{"formula": "an isolated pair of neutral He and Ru atoms", "case": "lowest electronic state found, spin-unrestricted", "xc": "scalar-relativistic r2SCAN", "net unpaired electron count at an internuclear distance of 2.4 Å": 4, "net unpaired electron count at an internuclear distance of 2.6 Å": 4, "net unpaired electron count at an internuclear distance of 2.8 Å": 4, "net unpaired electron count at an internuclear distance of 3 Å": 4}
{"formula": "InGaZnO₄ in a low-density amorphous state at 5.24 g/cm³", "case": "O atom (bonded to 1 Ga and 3 Zn; 3.86 Å from the defect) at interstitial H (charge -1; as H on metal; nearest metals Zn at 1.8 Å, In at 1.9 Å, Zn at 2.7 Å, Ga at 2.7 Å and In at 2.8 Å)", "xc": "HSE06 on r2SCAN geometries", "remark": "such values missed their lab check; a learned potential made the glass; usually not the lowest form at this charge; includes a lasting rearrangement of the glass", "nuclear quadrupole coupling constant C_Q of ¹⁷O [MHz]": -3.11}
{"formula": "zinc-blende InAs", "sg": "F-43m", "case": "Ga on In's site, neutral", "xc": "HSE06 (partly with r2SCAN force constants) + T-matrix and Boltzmann transport", "remark": "the same calculation in r2SCAN missed its lab check", "defect concentration for a 10% reduction in lattice thermal conductivity at room temperature [cm⁻³]": 5.2e+19, "defect concentration for a 50% reduction in lattice thermal conductivity at room temperature [cm⁻³]": 8.9e+20}
{"formula": "Si₃N₄ in the amorphous state", "case": "reaction Si-N + HF → Si-F + H-N of one molecule with one Si-N bond, transition structure for attack on a 1.78 Å bond picked for a low-energy TS, target Si 4-fold coordinated by N, leaving N 3-fold by Si at 116° and 125° to the bond", "xc": "r2SCAN+rVV10", "remark": "a learned potential made the glass; the attacked bond doesn't fully break", "imaginary frequency ν‡ with the rest of the glass network frozen [cm-1]": 215, "distance of the departing nitrogen atom from the attacked silicon atom [Å]": 1.85, "Si(attacked)–F(molecule) distance [Å]": 2.72, "internuclear distance r from the transferred H to the F of the attacking molecule [Å]": 1.20, "distance d(N–H) between the leaving and transferred atoms [Å]": 1.23}
{"formula": "interstitially incorporated Mo in amorphous HfAl₂O₅", "case": "charge q = +3, E_F − E_VBM = E_g/2, mean of the per-cell minimum-energy sites", "xc": "PBEsol on r2SCAN geometries", "remark": "not checked against measurements; a learned potential made the glass; the glass settled further in some cells", "formation energy in the Mo-rich limit (bulk Mo reference) [eV]": 2.67, "solution energy with a gas-phase Mo atom as reference [eV]": -4.45}
{"formula": "rhodium thermal ALD on the Rh(111) surface by alternating Rh(acac)(CO)₂ and NH₃ pulses", "case": "doses: 10 Pa for 2 s then 100 Pa for 10 s, with 5 s purges, acac: acetylacetonate", "xc": "a mean-field microkinetic model on r2SCAN+rVV10//rev-vdW-DF2 (worse than guessing on published processes)", "remark": "this model missed its lab check; the model has no sink for the precursor's carbon, so any that stays limits growth; saturation is unsure, as dense layers rebuild the surface; the slab's lower magnetic state isn't used; unlimited, CVD-like growth from an endless supply of gas, with solid C favoured", "net growth per cycle (GPC) of Rh at 300 °C [atoms/nm²]": 0.76, "net growth per cycle (GPC) of Rh at 400 °C [atoms/nm²]": 20}
{"formula": "the sublimation 1/2 Ga2(C8H15N2)2(Me)4(s) → GaC10H21N2(g) (C8H15N2 has SMILES CC(C)(C)N=C1CCC[N-]1)", "case": "molecular crystal, space group P21/c, 4 formula units per primitive cell, hypothetical packing copied from the Al analogue", "xc": "PBE0-D4//rev-vdW-DF2", "remark": "the same calculation in rev-vdW-DF2 missed its lab check on differences between like compounds", "static-lattice sublimation energy [kJ mol⁻¹]": 107.0, "ΔH_sub(298 K) estimated as ΔE_static − 2RT [kJ mol⁻¹]": 102.0}
{"formula": "m-HfO₂", "case": "Pb substituting for Hf, total spin moment of 0 μB in the 0 charge state and 1 μB in the -1 charge state", "xc": "HSE06", "remark": "one charge is never the lowest (negative U); the host also self-traps holes; such values missed their lab check", "PL band width W(0 K) for hole capture by the -1 state [eV]": 0.58}
{"formula": "parallel bilayer of Bi2Se3 on InSe in AbbA CaBcA stacking", "case": "stacking sequence read from the bottom up, capital letters denote anions, lattice-matched by strain", "xc": "HSE06-D3(BJ) on r2SCAN+rVV10 geometries", "remark": "not checked against measurements; rough at this method's coarser settings", "dipole potential step (upper vacuum relative to lower vacuum) [mV]": 7.0}
{"formula": "monoclinic ZrO₂", "case": "C-Mg pair (C_O–Mg_Zr), charge +2, at a 3-fold site of O, C1 symmetry, local vibrational mode: the 2nd highest of 3, mainly a stretch of O-C", "xc": "r2SCAN", "remark": "its lab check passed, but had no case like this", "harmonic isotope shift ν(¹³C) − ν(¹²C) for substitution of the defect C atom [cm-1]": -25.8, "change in harmonic vibrational frequency on ¹⁸O labelling of one ¹⁶O lying 1.34 Å from the C of the defect [cm-1]": -20.6}
{"formula": "bare Mo(110)", "case": "reaction Mo(NtBu)2(NMe2)2 → Mo(NtBu)2(NMe2)* + NMe2* (Mo(NtBu)2(NMe2)2 = bis(tert-butylimido)bis(dimethylamido)molybdenum) at a full inhibitor layer of acetic acid (bound by AcOH → C2H3O* + O* + ½ H2; 3.9 per nm²), 1.54 nm² cell, gas at 10 Pa", "xc": "transition-state theory on rev-vdW-DF2//r2SCAN+rVV10", "remark": "not checked against measurements; from a constrained structure, not a true saddle; with estimated vibrations", "log10(k/s⁻¹) from the adsorbed state at 250 °C": -10.0}
{"formula": "wurtzite GaN", "sg": "P63mc", "case": "interstitial Zn, charge +2, no free-carrier scattering, 1e20 defects/cm³, averaged over directions", "xc": "PBEsol (partly with r2SCAN force constants) + T-matrix and Boltzmann transport", "remark": "the same calculation in r2SCAN missed its lab check on dopants that give free carriers; the defect's scattering is probably a little low", "κ_L at 200 K [W/(m·K)]": 139, "κ_L at 400 K [W/(m·K)]": 73.7, "κ_L at 600 K [W/(m·K)]": 53.2}